Simulation summary

| crystal | symmetry | system | theory | remark | smallest-magnitude principal value of the ⁶⁹Ga hyperfine tensor [MHz] | gallium-69 hyperfine parameter along the principal axis of second-strongest coupling [MHz] | principal value of A(⁶⁹Ga) with the greatest magnitude [MHz] |
|---|---|---|---|---|---|---|---|
| wurtzite gallium nitride | - | interstitial F atom adjacent to a Li substitutional on Ga, charge -2, spin 1/2, about Cs symmetry, nucleus: Ga with 4 N at 1.95 to 1.97 Å, 2.66 Å from the atom with the most spin | HSE06 | the isotropic part lacks core polarization | -29.9 | -32.0 | -32.9 |
| zinc blende gallium arsenide | F-43m, no. 216 | interstitial H atom adjacent to a Ga-on-As antisite defect, charge 0, spin 1/2, about Cs symmetry, nucleus: Ga with 3 As at 2.43 to 2.45 Å, 1 Ga at 2.57 Å and 1 H at 2.74 Å, 2.57 Å from the atom with the most spin | HSE06 | the isotropic part lacks core polarization | 247 | 249 | 456 |